Simulation summary

compound, symmetry, system, theory, result
Sc3Ga5O12, "Cm, monoclinic", (010)-oriented surface, DFT-r2SCAN, surface energy 1.71 J m-2
FePd7, "I4/mmm, tetragonal", -, DFT-r2SCAN, cell volume per atom 14.7 Å³/atom
V2TcOs, Fm-3m, -, DFT-r2SCAN, maximum local moment m_max 0.44 Bohr magnetons; saturation magnetic polarisation Js 0.13 T; abs((N_↑ − N_↓)/(N_↑ + N_↓)) at EF 59 %; energy by which FM order is favored over the best competing order 5 meV per magnetic atom
MgCdGe2As4, "I-4, tetragonal", -, r2SCAN+rVV10, shear modulus μ 30 GPa; Young's modulus E 77 GPa
Mg3CdS4, "Cmmm, orthorhombic", -, r2SCAN+rVV10, ρ 3.58 g/cm^3; E_hull (compound itself excluded from the hull) 28 meV/atom; crystal binding energy relative to isolated atoms 3.83 eV/atom
Ag16ScGa15Te8S24, "P1, triclinic", -, r2SCANh, calculated Eg^SOC 2.00 eV; ρ 5.05 g/cm^3; E_hull (compound itself excluded from the hull) 41 meV/atom
Fe4Co, "I4/mmm, tetragonal", (110)-oriented surface, DFT-r2SCAN, vacuum work function 4.92 eV
MgS, F-43m, -, GW (G0W0 from r2SCAN), calculated E_gap 5.55 eV
hexagonal YGaO3, "P63cm, hexagonal", (10-10)-oriented surface, DFT-r2SCAN, surface energy 1.10 J m-2
Sc3AlO6, Ia-3, -, DFT-r2SCAN, shear modulus μ 94 GPa; Young's modulus E 242 GPa
RbLaSe2, "R-3m, rhombohedral", -, DFT-HSE06, calculated E_gap 3.01 eV
BiZrO4, "P-1, triclinic", -, DFT-r2SCAN, ρ 7.59 g/cm^3; E_hull (compound itself excluded from the hull) 43 meV/atom; crystal binding energy relative to isolated atoms 5.58 eV/atom